Calculations on ScKC₂O₆ [R3̄, No. 148] with DFT-PBEsol yield a stiffness matrix element C33 of 40.01 GPa, a stiffness matrix element C44 of 15.01 GPa, an isotropic Poisson ratio (VRH) of 0.283, a longitudinal acoustic velocity (polycrystalline average) of 5.519 km/s, a polycrystalline transverse sound velocity of 3.038 km/s and a Debye temperature from elastic constants of 431.2 K.
Calculations on Sn₂Ir₂Zn [P3̄m1, No. 164] with DFT-PBEsol yield a stiffness matrix element C33 of 273.2 GPa, a stiffness matrix element C44 of 64.28 GPa, a ħω_p (directional average) of 5.401 eV, a free-carrier plasma energy in the ab plane of 5.956 eV, a Drude plasma energy ħω_p along the c axis of 4.069 eV and an orientationally averaged ρλ figure of merit of 12.01 10⁻¹⁶ Ω m².
With HISS+SOC, we obtain for InHfSc₂C [P4/mmm, No. 123] a stiffness matrix element C33 of 320.4 GPa, a stiffness matrix element C44 of 101.5 GPa, an isotropic Poisson ratio (VRH) of 0.172, a longitudinal acoustic velocity (polycrystalline average) of 6.114 km/s, a polycrystalline transverse sound velocity of 3.847 km/s and a Debye temperature from elastic constants of 478.4 K.
Calculations on CaNi2Si2N [I4/mmm] with hybrid DFT (HSE06) yield a stiffness matrix element C33 of 307.3 GPa, a stiffness matrix element C44 of 69.48 GPa, an isotropic Poisson ratio (VRH) of 0.337, a longitudinal acoustic velocity (polycrystalline average) of 6.719 km/s, a polycrystalline transverse sound velocity of 3.332 km/s and a Debye temperature from elastic constants of 467.3 K.
With DFT-PBEsol, we obtain for TaAsO₅ [P4/nmm, No. 129] a stiffness matrix element C33 of 204.9 GPa, a stiffness matrix element C44 of 52.38 GPa, an isotropic Poisson ratio (VRH) of 0.296, a longitudinal acoustic velocity (polycrystalline average) of 6.002 km/s, a polycrystalline transverse sound velocity of 3.232 km/s and a Debye temperature from elastic constants of 459.6 K.
With rVV10, we obtain for WTaSe₂Te₂ [P6̄m2, No. 187] a stiffness matrix element C33 of 52.57 GPa, a stiffness matrix element C44 of 13.17 GPa and an isotropic Poisson ratio (VRH) of 0.322.
With rVV10, we obtain for MoNbS₃Se [P3m1, No. 156] a stiffness matrix element C33 of 59.75 GPa, a stiffness matrix element C44 of 8.71 GPa and an isotropic Poisson ratio (VRH) of 0.284.
Calculations on TiSb₂Rh₉ [P3̄m1, No. 164] with DFT-PBEsol yield a stiffness matrix element C33 of 437.8 GPa, a stiffness matrix element C44 of 100.3 GPa, an isotropic Poisson ratio (VRH) of 0.294, a longitudinal acoustic velocity (polycrystalline average) of 5.842 km/s, a polycrystalline transverse sound velocity of 3.154 km/s and a Debye temperature from elastic constants of 429.8 K.